Simulation summary

ScCd2 (space group P6/mmm), external pressure of 3 GPa; vdW-DF-cx; volume: 20.2 Å³ per atom
Hg2AuBi (space group F-43m), external pressure of 1.5 GPa; PET-OMat-S (machine-learned potential); volume: 23.9 Å³ per atom